First-principles data

SrLa<sub>2</sub>SnO<sub>6</sub> in R3, 40% unlike-species pairs, R3 ordering; MS2 (remark: doubtful: it includes the strain energy of another functional's geometry); energy relative to the R3 order with 71% unlike pairs 8.369 meV/atom
AcCd<sub>2</sub>BiO<sub>6</sub> in R3, 50% unlike-species pairs, R3 ordering; B1WC (remark: doubtful: it includes the strain energy of another functional's geometry); energy relative to the R3 order with 71% unlike pairs -3.954 meV/atom
LiBi<sub>2</sub>NbO<sub>6</sub> in R3, 40% unlike-species pairs, R3 ordering; DFT (LDA) (remark: doubtful: it includes the strain energy of another functional's geometry); energy relative to the R3 order with 71% unlike pairs 76.46 meV/atom